H-covered 4H-SiC(000-1) with bilayer steps, apart from the reacting sites, reaction N2(g) → N2* (addition to dangling bonds; one N atom bonds to each site) at two neighbouring atoms of a step's edge (bare Si and bare Si), A = 2.62 nm² per surface cell by ωB97M-V//r2SCAN+rVV10 (remark: r2SCAN+rVV10 missed its lab check on barriers; a spin crossing wasn't calculated; a structure isn't fully relaxed; its electronic state is in doubt) -> saddle-point energy relative to the separated reactants 0.24 eV